First-principles data

crystal, space group, system, theory, result
Hf3Cu4Ge2, #189, -, r²SCAN, volume 15.3 Å³ per atom
tetragonal Ruddlesden-Popper Sr3Hf2O7, -, -2% uniaxial strain along [110], PBEsol, mean transverse strain 0.592 %
Y3Si6N11, P4bm, -2% uniaxial strain along [001], MACE-MPA-0+D3(BJ) (machine-learned potential), volume 11.6 Å³ per atom
Pt3Ge, #12, at 3 GPa, PBEsol, longest distance from Ge to its first shell of neighbours 2.577 Å; change in volume -1.247 %
MnCoSb4, P2/m, -, PBEsol, density of states within about 0.2 eV of the Fermi level 0.488 states/eV per atom; spin polarisation near the Fermi level -36.15 %; largest spin moment on one atom 2.079 μB
WMoS3Se, #8, -1.5% biaxial strain in the (100) plane, PBE+D3(BJ), calculated smallest direct gap 1.255 eV
Ga4SbAs2P, #111, +2% biaxial strain in the (001) plane, PET-OMAD-S (machine-learned potential), "energy relative to the unstrained cell 5.355 meV/atom; mean in-plane stress, positive in tension 1.782 GPa"
HfTi3Si3Ge, Pm, +0.8% biaxial strain in the (010) plane, PBEsol, "density of states within about 0.2 eV of the Fermi level 0.299 states/eV per atom; energy relative to the unstrained cell 1.422 meV/atom; mean in-plane stress, positive in tension 2.119 GPa"